Computed values

substitutional N impurity at a lattice site 1.5 Å beneath the (100) surface of W, N moves off-site on relaxation / rev-vdW-DF2 (remark: metastable, as a structure with a displaced host atom lies over 1 eV lower) / height of N above the clean surface's top atoms 0.26 Å / displacement of N from the lattice site 1.73 Å / distance from N to the nearest W 2.06 Å / Bader charge of N -1.40 e / largest displacement of a host atom 0.51 Å
thermal ALD of Ir on Ir(111) from IrCl(CO)3, then O2, doses: 10 Pa for 2 s then 100 Pa for 10 s, with 5 s purges / a mean-field microkinetic model on optB88-vdW//rev-vdW-DF2 (worse than guessing on published processes) (remark: this model missed its lab check; the model has no sink for the precursor's carbon, so any that stays limits growth; near this end, growth may be false, as it's under a layer whose volatility is assumed) / lowest temperature of the ALD window (scanned from 50 to 400 °C) 200 °C
wurtzite InN (P63mc), Ge on In's site, charge +1, no free-carrier scattering, 1e20 defects/cm³ / PBEsol (partly with r2SCAN force constants) + T-matrix and Boltzmann transport (remark: the same calculation in r2SCAN missed its lab check on dopants that give free carriers; the defect's scattering is probably a little low; the host's gap nearly or wholly closes in this functional) / mean phonon-defect scattering rate (0.5 THz) 0.012 ns⁻¹ / mean phonon-defect scattering rate (1 THz) 0.19 ns⁻¹ / mean phonon-defect scattering rate (1.5 THz) 1.0 ns⁻¹ / mean phonon-defect scattering rate (2 THz) 3.6 ns⁻¹ / mean phonon-defect scattering rate (3 THz) 29 ns⁻¹ / mean phonon-defect scattering rate (4 THz) 54 ns⁻¹
perovskite SrHfO3, stress-free, space group Pnma, pseudocubic axes a ≤ b ≤ c / LDA (remark: the same calculation in r2SCAN+rVV10 missed its lab check) / soft-mode frequency along a 129 cm-1 / soft-mode frequency along b 190 cm-1 / soft-mode frequency along c 190 cm-1 / soft-mode share of the ionic permittivity along a 0.24 / soft-mode share of the ionic permittivity along b 0.20 / soft-mode share of the ionic permittivity along c 0.20
amorphous oxide with a metal composition of In:Ga:Zn = 1:3:6, O atom (bonded to 4 Zn; 3.02 Å from the defect) at an O vacancy holding one H (charge -1; as H on metal; the missing O was bonded to 1 In, 1 Ga and 2 Zn; nearest metals Ga at 1.9 Å, Zn at 2.0 Å, Zn at 2.3 Å, In at 2.9 Å and Zn at 3.5 Å) / HSE06 on r2SCAN geometries (remark: such values missed their lab check; a learned potential made the glass; it may ionize in a larger cell; metals trap two of the electrons, and in HSE06 such forms are almost never as stable as charge +1) / quadrupole coupling C_Q of ¹⁷O 1.53 MHz
hydroxylated beta-Ga2O3 (010) surface with 5.8 terminal and 5.8 bridging OH groups per square nanometre, reaction O-H* + InCp → O-In* + CpH (first ligand exchange), periodic surface cell, 1.37 nm² / r2SCAN+rVV10 (remark: this method missed its lab check on barriers) / activation barrier (from the adsorbed state) 0.65 eV / transition-state energy (relative to the separated reactants) -0.07 eV / reverse barrier (from the adsorbed products) 0.91 eV / overall barrier (largest rise from any state to a later one, desorption included) 0.65 eV
third transition state for Si–N bond breaking in aqueous silicon nitride etching by H2O with the aid of H2SO4 (cluster model Si(NH2)3-N(SiH3)2), 3 further explicit waters, etchant at 1 mol/L, its parts already together, associative path; at this point: H transfer / ωB97M-V/SMD//B3LYP-D4 / Si-N Wiberg bond order (bond to the leaving group) 0.59 / intrinsic atomic orbital charge on the central Si 1.73 e / intrinsic atomic orbital charge on the leaving N -1.22 e
amorphous Si3N4 with 4.3 NH2 and 4.3 NH per nm², reaction N-H* + SiMe3(NHSiMe3) → N-SiMe3* + SiMe3(NH2) (SiMe3(NHSiMe3) = hexamethyldisilazane), 1.16 nm² cell, gas at 10 Pa / transition-state theory on ωB97M-V//r2SCAN+rVV10 (remark: r2SCAN+rVV10 missed its lab check on sticking probabilities; its edge-sharing tetrahedra may be unusually reactive; one patch of a glass that a learned potential made; the slab has a lower form) / Arrhenius activation energy of the reaction from the adsorbed state (250 °C) 1.77 eV / log10 of the rate constant of the reaction from the adsorbed state in s⁻¹ (250 °C) -5.0 / log10 of the reverse rate constant in s⁻¹ (250 °C) -6.7 / log10 of the reaction probability per collision (250 °C) -15.6
amorphous In-Zn oxide (In:Zn = 1:5), Zn atom (bonded to 5 O at 2.00 to 2.29 Å), defect-free, quenched sample 2 / r2SCAN with semicore states (remark: such values missed their lab check; a learned potential made the glass) / quadrupole coupling C_Q of ⁶⁷Zn 15.7 MHz
gas-phase reaction NiCl2(NH3) → NiCl2 + NH3 / ωB97M-V//PBE0-D3(BJ) (remark: this method missed its lab check) / bond dissociation enthalpy at 298 K 116.6 kJ/mol / Gibbs energy of reaction at 298 K and 1 bar 81 kJ/mol / Gibbs energy of reaction at 500 K and 1 bar 56 kJ/mol / Gibbs energy of reaction at 700 K and 1 bar 31 kJ/mol
N dopant in an interstitial position at the Σ5 [001](310) symmetric tilt grain boundary in RuAl of CsCl type, solute concentration at the boundary of 1 atom/0.84 nm² / RPBE (remark: not checked against measurements) / Rice-Wang change in the work of separation per solute atom (negative if embrittling) (solute at its most stable site on either fracture surface) -1.38 eV
monoclinic HfO2, P_O center, O site, CN = 4 (Hf), d_avg = 2.20 Å, M = 0 μB (q = +5), 1 μB (q = +4), metastable at q = +5 / HISS (remark: it has rearranged away from the named sites; one charge is never the lowest (negative U); an unsure charge correction; one vibration describes it poorly; such values missed their lab check) / Huang Rhys factor (charge +5, from the geometry of charge +4) 35 / effective phonon energy (charge +5, along the +5/+4 configuration coordinate) 65 meV / Huang Rhys factor (charge +4, from the geometry of charge +5) 76 / effective phonon energy (charge +4, along the +5/+4 configuration coordinate) 31 meV / emission width at 0 K (electron capture at charge +5) 0.39 eV
θ-TaN (P-6m2), O migration by the vacancy mechanism, path: the lowest for long-range travel within one plane, on N's site, paired with a vacancy of N / r²SCAN (remark: a rival form or path lies close; a doubtful electronic state; not checked against measurements) / migration volume (positive if pressure raises the barrier) 2.6 Å³ / slope of the migration barrier with tensile biaxial strain in the (001) plane -92 meV/% / slope of the migration barrier with tensile strain under uniaxial stress along [100] (minimum over orientations) -70 meV/% / slope of the migration barrier with tensile strain under uniaxial stress along [100] (maximum over orientations) 42 meV/%
a-InGaZnO4 with interstitial H, charge +1, H bonded to an O whose neighbours are Zn at 2.04 Å, Zn at 2.09 Å, In at 2.15 Å, next O at 1.88 Å from the H / r²SCAN (remark: a learned potential made the glass; this method's wavenumbers just missed their lab check) / harmonic O-H stretch wavenumber 3291 cm-1 / O-H bond length 0.987 Å / Bader charge of H 0.61 e
gaseous Al(HCOO)(CH3)2 / ωB97X-D3(BJ) / dipole moment 1.08 D
hydroxylated (0001) surface of α-Al2O3 at a bridging OH coverage of 15.3 nm⁻², band of the O-H stretch of hydrogen-bonded OH bonded to two Al (one mode per cell) at the reacting site before the step O-MoF5* + H2O → O-MoF4(OH)* + HF (earlier: MoF6 binds at O-H and loses F as HF), supercell cross-section 1.4 nm² / GGA-PBEsol (remark: not checked against measurements) / infrared intensity (per cell, field normal to the surface) 55 km/mol
cubic TaH2 (Fm-3m) / RPBE + Boltzmann transport with electron-phonon scattering (remark: the same calculation in r2SCAN missed its lab check on Hall coefficients for a constant mean free path) / ordinary weak-field Hall coefficient at 295 K (negative if electron-like) -2.25 ×10⁻¹⁰ m³/C / phonon-limited Hall mobility at 295 K 11 cm²/(V s)
cubic ZrN (Fm-3m), randomly distributed H_N substitutional defects, 2.9 defects per 100 lattice sites, i.e. 6% of the N sublattice / GGA-PBEsol / typical distance from H to the nearest H 4.81 Å / typical distance from H to the nearest N 3.22 Å / typical distance from H to the nearest Zr 2.30 Å / typical distance from N to the nearest N 3.20 Å / typical distance from N to the nearest Zr 2.26 Å / typical distance from Zr to the nearest Zr 3.18 Å
AsH3 adsorbed on 4H-SiC(0001), with one OH on each top Si atom, coverage 1.02 per nm², intact / ωB97M-V//r2SCAN+rVV10 (remark: not checked against measurements; an idealized termination) / adsorption energy (negative if bound) -0.23 eV
amorphous oxide with a metal composition of In:Ga:Zn = 1:3:2, Zn atom (bonded to 4 O; 3.60 Å from the defect) at an O vacancy holding two H (charge 0; as two H on metals; the missing O was bonded to 2 Ga and 1 Zn; nearest metals Ga at 1.7 Å, Zn at 2.0 Å, Ga at 2.0 Å, Ga at 3.1 Å and In at 3.4 Å) / r²SCAN (remark: not checked against measurements; a learned potential made the glass; with the core hole its sign may differ) / initial-state Zn 1s binding-energy shift (relative to its element's mean in the defect-free film) -0.43 eV / initial-state Zn 1s binding-energy shift (relative to the same atom without the defect) 0.26 eV
(101) face of alpha-cristobalite SiO2 carrying 4.9 hydroxyls per square nanometre as single silanols, surface O atom (bonded to Si, and to B of the adsorbate; 0.3 Å below the adsorbate-free surface's top heavy atom) beside the adsorbed product of the step O-H* + BCl3 → O-BCl2* + HCl, θ = 0.61 nm⁻² / r2SCAN ΔSCF on r2SCAN+rVV10 geometries (remark: its lab check passed, but had no case like this; the product may have lower forms) / core-level O 1s binding energy (from the vacuum level of the adsorbate-free surface, calibrated to one measured line) 538.67 eV / core-level O 1s binding-energy shift (relative to the substrate's own line) 0.70 eV / initial-state part of the O 1s shift (relative to the substrate's own line) 0.70 eV / final-state (screening) part of the O 1s shift (relative to the substrate's own line) 0.00 eV
bulk ZrF4 (C2/c), etch reaction ZrF4(s) + 3 iPrOH(g) → ZrF(OiPr)3(g) + 3 HF(g) / rev-vdW-DF2//r2SCAN+rVV10 (remark: only r2SCAN+rVV10 has a lab check's verdict) / overall reaction energy per atom removed 3.06 eV
combined attack of HF and H3O⁺ on a Si(OSiH3)2(OH)-OH cluster representing SiO2 with Si–O bond rupture in aqueous medium, explicit solvation by 3 extra waters, 1 molar etchant in preassociated form, associative channel / ωB97M-V/SMD//B3LYP-D4 (remark: this method missed its lab check) / Gibbs energy barrier at 25 °C (largest rise from the reactants or any minimum reached first) 66.5 kJ/mol / log10 of the Eyring rate per bond in s⁻¹ (25 °C, 1 mol/L of preassociated etchant) 1.1
bilayer of WSSe (S-W-Se from the bottom) in AbA BcB stacking, anion positions in capital letters, lowest atomic plane first / LDA (remark: not checked against measurements) / interlayer spacing between the facing atomic planes 2.972 Å / electrostatic potential step (vacuum above minus below) 1222.0 mV / interlayer shear mode of rigid layers 19.2 cm-1 / interlayer breathing mode of rigid layers 28.0 cm-1